compound & symmetry & functional & HSE06 independent-particle birefringence in the long-wavelength limit & long-wavelength refractive index (HSE06-IPA) \\
\hline
Ag2ZnSiTe4 & I-4 & HSE06 with independent particles, at long wavelengths & 0.019 & 2.82 \\
K2PdF5 & P4/mmm, No. 123 & HSE06 with independent particles, at long wavelengths & 0.357 & 1.65 \\
Ca2V3O8 & C2/m & HSE06 with independent particles, at long wavelengths & 0.290 & 2.08 \\
CuZn2GaTe4 & I-42m, No. 121 & HSE06 with independent particles, at long wavelengths & 0.019 & 2.81 \\
Cu2CdSnSeS3 & Cm, No. 8 & HSE06 with independent particles, at long wavelengths & 0.136 & 2.63 \\
spinel CdCr2O4 & Fd-3m & HSE06 with independent particles, at long wavelengths & 0.000 & 2.04 \\
molybdenum(III) fluoride (MoF3) & R-3c, No. 167 & HSE06 with independent particles, at long wavelengths & 0.024 & 1.61 \\
Sc2SnTe4 & C2/m & HSE06 with independent particles, at long wavelengths & 0.186 & 3.40 \\